Ir9TaV2 [P4/mmm, #123] / SevenNet-0 (machine-learned potential) / formation energy from the elements: -0.52 eV atom⁻¹
1T-CCl2Sc2 / rVV10 / formation energy from the elements: -1.73 eV atom⁻¹
Au4In7Rh2Sn [Pm, #6] / PET-OMat-S (machine-learned potential) / Voigt–Reuss–Hill shear modulus: 17.32 GPa / Young's modulus (Voigt–Reuss–Hill average): 47.79 GPa / isotropic Poisson ratio (VRH): 0.380 / longitudinal wave speed cL in a polycrystal: 3.009 km s⁻¹ / transverse sound velocity vt of the polycrystalline aggregate: 1.324 km s⁻¹ / Debye temperature from elastic constants: 156.5 K
Ag3Ba2CuO4 [C2/m, #12], biaxially strained by +2.4% in the (001) plane, cell otherwise fixed / PBEsol / electron band mass: 1.19 m_e
lutetium trifluoride [P63/mmc, #194] / HSE06 / volumetric mass density: 8.599 g/cm^3 / avg. NN distance rNN: 2.233 angstrom / a: 3.886 angstrom / c: 6.851 angstrom / ⟨d⟩ from the Lu site to its 11 NNs: 2.404 angstrom; vs measured: LuF3 (Pnma): density = 8.3 g/cm³
LaOSnSr2 [P4/mmm, #123] / r2SCAN / atomic volume: 26.6 A^3/atom
Cu4NiPt2 [R3m, #160] / PBEsol / net spin moment: 0.11 μ_B/atom
LuMg5 [P4/mmm, #123] / HSEsol / computed VBM–CBM gap: 0.00 eV
AgF2H [R-3m], +1% biaxial strain in the (0001) plane / rSCAN / electron band mass: 0.56 m_e
N2Na2Ti [P-3m1, #164] / HSE06 / C33: 28.63 GPa / C44: 1.00 GPa / isotropic Poisson ratio (VRH): 0.291
BaCuOS [Pmmm, #47], uniaxially strained by -0.75% along [001] / PBEsol+DMFT / largest screened d-shell local moment in the paramagnetic phase: 0.006 Bohr magnetons / maximum equal-time d-shell moment: 0.368 Bohr magnetons / quasiparticle mass enhancement 1/Z: 1.002
Au2InSn [R3m, #160] / optB88-vdW / N(E) within ~0.2 eV of EF: 0.389 states/eV per atom / average electron speed at the Fermi level: 10.35 10⁵ m/s